DFT results

Compound	Symmetry	Functional	Calculated energy band gap [eV]	experiment
orthorhombic Be8GeSi2As2Se7	Pmm2	DFT-HSE06	1.7	-
TiPtSb	F-43m	DFT (LDA)	0.0	-
rhombohedral nitrogen trifluoride (NF3)	R3m	DFT-HSE06	9.0	-
orthorhombic Ga2GeO5	Pnma	DFT-HSE06	4.4	-
monoclinic BaSr3Eu2Mg2Si4O16	P2/c	DFT-r2SCAN	1.2	-
orthorhombic CaAlO(BO3)	Ccc2	DFT-HSE06	6.6	-
triclinic La3Sc(BO3)4	P-1	DFT-r2SCAN	4.9	-
Sc3TiTa2	P4mm	DFT-r2SCAN	0.0	-
monoclinic HgBe3Te4	C2	DD-r²SCANH with spin-orbit coupling	2.3	-
monoclinic gallium(III) sulfide	Cc	an optimally tuned hybrid with spin-orbit coupling	3.5	band gap = 3.4 eV
orthorhombic BeTiGeO5	Pnma	DFT-HSE06	4.1	-
trigonal GaGeCN	P3m1	DFT-HSE06	3.1	-
Ag2MgF8	P21/c	DFT-HSE06	3.4	-
monoclinic MnTeO4	P2/c	DFT-HSE06	1.6	-
W4Mo3Te6S8	P-6	r²SCAN+rVV10	0.9	-
cubic germanium nitride (Ge3N4)	P-43m	evGW0	3.6	-
orthorhombic calcium titanate	-	DD-r²SCANH	4.3	band gap = 3.56 eV (perovskite)
monoclinic C14H24	C2/m	HSE06+D3	3.8	-
tetragonal Cd4Se3S	I-42m	DFT-HSE06	1.6	-
zinc blende ZnS	F-43m	GW (G₀W₀@r²SCAN)	3.7	band gap = 3.6 eV (sphalerite)
rhombohedral Mg3Cu8Sn	R3m	DFT-r2SCAN	0.0	-
triclinic MgHg3As16	P1	DFT-HSE06	1.0	-
triclinic hafnium titanate (HfTiO4)	P-1	DFT-HSE06	4.9	HfTiO4 (orthorhombic, Pbcn): optical gap = 3.42 eV (film, annealed, indirect allowed transition, XPS Hf:Ti 0.38:0.62, optical absorption)
tetragonal Cu5Te4	P4mm	DFT-r2SCAN	0.0	-
tetragonal GeB5As4	I-4	DFT-r2SCAN	0.0	-
orthorhombic NaGeB6	Imma	DFT-HSE06	2.8	-
cubic Sc2O	Fd-3m	DFT-PBEsol	0.0	-
Rb2LiSbF6	Fm-3m	rev-vdW-DF2	4.2	-
tetragonal CaZnTi2O6	P42mc	r²SCANh	3.3	-
cubic tungsten dioxide (WO2)	Fm-3m	DFT-HSE06	2.2	-
LiMg4Cu4Ge4	P-43m	r²SCAN+rVV10	0.0	-
rhombohedral TlCuSb2Te4	R3m	r²SCANh	0.8	-